DFT results

At the r2SCAN0 level, CdAl4As4S (R3m) shows a theoretical VBM–CBM gap of 3.11 eV. According to HISS+SOC, In3Mg (Pm-3m) has a mean atomic volume of 24.2 Å³/atom. At the PBEsol level, HfTiO4 (I41/a) (remark: without LO-TO splitting) shows a highest optical phonon frequency at Γ of 771 1/cm. According to r2SCAN, AlPt2Y (P63/mmc) has a resistivity ρ at 300 K of 18.1 μΩ-cm. According to LDA, HgNa2Br3Cl (Amm2) (remark: doubtful: it includes the strain energy of another functional's geometry) has an alloy formation enthalpy from the Cmmm parent compounds Na2HgBr4 and Na2HgCl4 of 6.223 meV/atom. According to PET-OMat-S (machine-learned potential), AlNiPtLa (R3m) has a mean atomic volume of 20.1 Å³/atom. According to PBEsol, SnMg2SiO6 (C2/m) has an average distance between Si and its 6 nearest neighbours of 1.845 Å and an average distance between Sn and its 6 nearest neighbours of 2.061 Å. According to evGW@r2SCAN, ZrSe2I2 (C2/m) ((001) in-plane biaxial strain of +2%, no out-of-plane cell relaxation) has a theoretical VBM–CBM gap of 2.66 eV. At the PET-MAD-S 1.6+D3(BJ) (machine-learned potential) level, AlGaPSb (P-4m2) (at 4.5 GPa) shows an orientation-averaged phonon thermal conductivity at 300 K of 22.39 W/m-K, a lattice thermal conductivity perpendicular to the c axis at 300 K of 25.25 W/m-K, a c-axis component of the lattice thermal conductivity tensor at 300 K of 16.68 W/m-K and a lattice thermal conductivity (κ_xx + κ_yy + κ_zz)/3 at 300 K with one isotope per element of 22.92 W/m-K. At the LDA level, CaB2Te4 (Cccm) shows a mean atomic volume of 25.2 Å³/atom. According to HSE06+D3(BJ), Sc3AsS2Se4 (Cm) (+1.5% uniaxial strain parallel to [010]) has a min. optical phonon freq. at Γ (imag. as negative) of 70.12 1/cm. According to r2SCAN+rVV10, Pt2ZrSSe5 (P3m1) has a heat of formation of -0.82 eV/atom. At the HSE06 level, tin monocarbide (SnC) (P42/mnm) shows a theoretical E_g^dir of 1.857 eV. At the HSE06 level, Mo5As2P3 (P-6m2) shows a theoretical VBM–CBM gap of 0.00 eV. According to r2SCAN, InCaCl3 (Cmcm) has a hole effective mass m_h* harmonically averaged over directions of 1.653 m₀. According to PBEsol, AgPt3 (Cmmm) has a min. optical phonon freq. at Γ (imag. as negative) of 86.17 1/cm. At the PBEsol level, PbZr3 (P63/mmc) (lattice fixed to that of Zr3Ga) shows a near-Fermi-level density of states (DOS, window half-width ≈ 0.2 eV) of 0.744 states/eV per atom. According to PBEsol, Pt3Cd2 (C2/m) has a theoretical VBM–CBM gap of 0.00 eV. At the SevenNet-0 (machine-learned potential) level, Al3Ru4Mo (P4/mmm) (remark: without LO-TO splitting) shows a highest optical phonon frequency at Γ of 355 1/cm. At the vdW-DF3-opt1 level, AuPdRhLa (Pmmm) shows a mean atomic volume of 18.5 Å³/atom. At the PET-OMAD-S+D3(BJ) (machine-learned potential) level, BiAsS3 (Pmn21) (remark: doubtful: the cell and its end members may not have kept one structure) shows an alloy formation enthalpy from the Pnma parent compounds As2S3 and Bi2S3 of 47.05 meV/atom. At the r2SCAN level, Li2H4O2BrI (Pmm2) (+1% uniaxial strain parallel to [001]) shows a theoretical E_g^dir of 4.392 eV. According to HISS, BP (P-6m2) (-3% uniaxial strain along [1-100]) has a theoretical VBM–CBM gap of 1.21 eV. When unstrained BP (F-43m) is measured, the band gap is 2.1 eV. According to r2SCAN+rVV10, CdZn3STe3 (R3m) has an electron effective mass of 0.13 m₀.